Computed values

| formula | system | method | remark | d_min(Zn_ads-H_surf) [Å] | largest change in Zn-C bond length on adsorption [Å] |
|---|---|---|---|---|---|
| ZnEt2 adsorbed on Ge(100)-(2×1), with one SH and one H on each dimer, and every SH on the same side of the row | coverage 0.78 per nm², intact | r2SCAN+rVV10 | at best metastable, as a reacted form is lower in r2SCAN+rVV10 | 2.17 | 0.015 |